crystal & space group & case & functional & remark & result \\
\hline
ordered Ge0.7Si0.3 & R3m, No. 160 & +3% uniaxial deformation along [0001] & PBE & - & E_strain 8.768 meV/atom; uniaxial normal stress (compression negative) 4.085 GPa \\
IrPtO4 & Cmmm, No. 65 & +2% uniaxial deformation along [100] & MACE-MPA-0 (machine-learned potential) & - & E_strain 3.671 meV/atom; uniaxial normal stress (compression negative) 5.119 GPa \\
ordered In0.25Ga0.75N & P3m1, No. 156 & -0.5% (0001) biaxial strain & PBE & - & E_strain 0.666 meV/atom; avg. in-plane stress (+ = tension) -1.679 GPa \\
WSSe & Pm, No. 6 & -3.6% (001) biaxial strain & PBE+D3(BJ) & - & E_strain 43.22 meV/atom; avg. in-plane stress (+ = tension) -10.98 GPa \\
ordered ZrS1.25Se0.75 & - & nanosheet, +1.6% equibiaxial in-plane strain & SevenNet-0 (machine-learned potential) & - & E_strain 4.485 meV/atom; mean normal membrane stress (tension positive) 1.084 N/m \\
ordered In0.5Ga0.5Te & I222, No. 23 & -1.2% (001) biaxial strain & PET-MAD-S 1.6 (machine-learned potential) & - & E_strain 1.348 meV/atom; avg. in-plane stress (+ = tension) -0.588 GPa \\
Tl3VSe4 & I-43m, No. 217 & -1.5% (001) biaxial strain & PBEsol & - & E_strain 2.745 meV/atom; avg. in-plane stress (+ = tension) -0.936 GPa \\
calcite-type aluminum orthoborate & - & +1.5% (0001) biaxial strain & PBEsol & - & E_strain 6.042 meV/atom; avg. in-plane stress (+ = tension) 8.453 GPa \\
zinc-blende mercury selenide & - & +4.5% biaxial (001) strain at constant perpendicular cell length & PBE & - & E_strain 30.90 meV/atom; avg. in-plane stress (+ = tension) 3.207 GPa \\
WGeSi & Cm, No. 8 & uniaxially strained by -4.5% along [010], zero transverse strain & SevenNet-l3i5 (machine-learned potential) & - & E_strain 29.62 meV/atom; uniaxial normal stress (compression negative) -15.19 GPa \\
Sc6InN7 & R-3m & +2.25% uniaxial strain along [11-20] & PET-OMat-S (machine-learned potential) & - & E_strain 6.088 meV/atom; uniaxial normal stress (compression negative) 7.253 GPa \\
ordered Ge0.875Si0.125 & Pmm2, No. 25 & -1.5% (100) biaxial strain & LDA & - & E_strain 5.571 meV/atom; avg. in-plane stress (+ = tension) -2.817 GPa \\
ordered Ge0.25Si0.75 & P2/m, No. 10 & +1% uniaxial deformation along [100] & PET-OMAD-S (machine-learned potential) & - & E_strain 1.040 meV/atom; uniaxial normal stress (compression negative) 1.624 GPa \\
ordered In0.25Ga0.75P0.25As0.75 & Pmm2, No. 25 & -1.5% uniaxial deformation along [010] & PBE & - & E_strain 1.726 meV/atom; uniaxial normal stress (compression negative) -1.523 GPa \\
PbCdSSe & R3m & +3% biaxial strain in the (11-20) plane, other dimensions held & PBEsol & - & E_strain 17.30 meV/atom; avg. in-plane stress (+ = tension) 3.707 GPa \\
Pd6GeSi2 & P-62m & +1% biaxial strain in the (0001) plane & PBEsol & doubtful & E_strain 0.917 meV/atom \\